Computed values

Calculations on the (001) surface of intermetallic ScHfAg (space group Pnma, #62) (12.0-Å-thick slab) with HSE03 yield an E_vac − EF of 3.72 eV.
With DFT (r2SCAN), we obtain for Ir3S2Te4 (space group C2/m, #12) a D_calc of 9.816 g/cm^3, a mean nearest-neighbor separation of 2.518 Å, an a of 19.28 Å, a cell length b of 3.888 Å, a c lattice constant of 5.212 Å and a β angle of the conventional unit cell of 94.53 degrees.
Calculations on a gold-on-magnesium substitution in Zn5MgSeTe5 (space group P3m1, #156) (substituted fraction x = 1/4) with OFR2 (remark: doubtful) yield a net spin magnetisation per cell of 0.334 Bohr magnetons and a maximum local spin moment of 0.061 Bohr magnetons.
With DFT (PBEsol), we obtain for intermetallic RuRhAl2 (space group P4/mmm, #123) (remark: doubtful: it relaxed to a cell whose proportions differ from the given one's by over 8%) an incompressibility of 216 GPa.
With hybrid DFT (HSE06), we obtain for a neutral vacant oxygen site (2-fold site) in NiBi2PtO6 (nickel bismuth platinum oxide) (space group R3, #146) (30-atom supercell) a largest displacement of a host atom of 0.265 Å.
With SOGGA, we obtain for the (001) surface of intermetallic Mg8Ga (space group I4/mmm, #139) (4.4-Å-thick slab) (remark: doubtful: it includes the strain energy of another functional's geometry) a surface energy per unit area of 0.85 J/m².
Calculations on La3Co3Sb (lanthanum cobalt antimonide) (space group P63/m, #176) with DFT (r2SCAN) yield a total magnetic moment per atom of 0.42 μB/atom.
With hybrid DFT (HSE06), we obtain for the (010) surface of La4BBrCl4 (space group C2/m) (8.2 Å film) an E_vac − EF of 2.10 eV.
With vdW-DF-cx, we obtain for intermetallic ZrTaW4 (space group P63mc, #186) a volume of 17.6 Å^3/atom.
With WC, we obtain for MoCo3Si3Ge (space group P1) a calculated bandgap of 0.00 eV.
With hybrid DFT (HSE06), we obtain for the (100) surface of CuZn2Al (space group I4/mmm) (7.5 Å film) a calculated bandgap of 0.00 eV.
With DFT (PBEsol), we obtain for a bismuth-on-tin substitution in Pd3Sn2S2 (palladium tin sulfide) (space group I213, #199) (substituted fraction x = 1/8) a substitution energy of 0.22 eV.
With rev-vdW-DF2, we obtain for a film with its surfaces parallel to the (100) planes of Ti2C (titanium carbide) (film thickness ~10 Å) a N(E) within ~0.2 eV of EF of 0.915 states/eV per atom.
Calculations on a neutral lead-on-selenium antisite defect (next to 2 Pb and 4 Sn) in PbSn4Se5 (lead tin selenide) (space group C2/m, #12) (30-atom supercell, referenced to the pure elements) with TM (remark: doubtful: it includes the strain energy of another functional's geometry) yield an energy of formation of 2.23 eV.
Calculations on the (101) surface of intermetallic Zr5MoRh4 (space group P4/mmm, #123) (12.9-Å-thick slab) with hybrid DFT (HSE06) yield a calculated bandgap of 0.00 eV.
Calculations on a neutral vacant rubidium site in intermetallic CsRbMg2Bi2 (space group P4mm, #99) (24-atom supercell, referenced to the pure elements) with PET-OMat-S (machine-learned potential) yield an energy of formation of 1.21 eV.